Calculated properties

Calculations on an In atom (bonded to 6 O; 3.64 Å from the defect) at an O vacancy with one H 3.2 Å away (charge -1; as H on metal; the missing O was bonded to 1 In and 2 Ga; the metals nearest to the vacant site are In at 1.7 Å, Ga at 1.7 Å, Ga at 2.2 Å, Ga at 2.6 Å and Ga at 3.5 Å) in amorphous In-Ga oxide (In:Ga = 1:1) with r²SCAN (remark: not checked against measurements; a learned potential made the glass; metals trap two of the electrons, and in HSE06 such forms are almost never as stable as charge +1; includes a lasting rearrangement of the glass; without the cell's charged background, about 0.2 eV higher per unit of positive charge; with the core hole its sign may differ) yield an initial-state ΔBE(In 1s) vs. the In mean in the defect-free film of -0.08 eV and an In 1s binding energy shift without final-state effects, relative to the same atom in the absence of the defect of 0.00 eV. Calculations on lanthanum and hydrogen co-doped monoclinic HfO2 (P21/c) with cation-site and anion-site dopant fractions of 3.12% and 1.56% respectively (zero pressure, one Hf31LaO63H SQS) with r2SCAN+rVV10 yield an average effective coordination number of H of 2.8 and a mean bond length at H sites of 2.062 Å.